[optB86b-vdW] Ag5Hg2 (R-3m): density = 11.80 g/cm³, states at Fermi level = 0.287 per eV per atom
[DFT-r2SCAN] CoPt3 (R-3m): bulk modulus = 249 GPa